Computed values

Calculations on NbTaW2(110) surface [P4/mmm] (4.5 Å film) with hybrid DFT (HSE06) (remark: doubtful) yield a mean density of states in a window of roughly ±0.2 eV centred on EF of 0.967 states/eV per atom.

Calculations on CoHfRhSc [F-43m] with OFR2 yield a mean density of states in a window of roughly ±0.2 eV centred on EF of 0.455 states/eV per atom, an avg. Fermi velocity vF of 4.762 10⁵ m/s, a spin polarization near the Fermi level of 47.47 % and a largest local spin magnetic moment μ_spin of 1.185 Bohr magnetons.

With DFT (PBEsol), we obtain for Al3Mg3RhSi2(10-10) surface [P-62m] (5.8 Å film) a mean density of states in a window of roughly ±0.2 eV centred on EF of 0.508 states/eV per atom.

With r²SCAN+SOC, we obtain for GaRh2Ta(110) surface [P4/mmm] (8.1 Å film) a mean density of states in a window of roughly ±0.2 eV centred on EF of 0.699 states/eV per atom.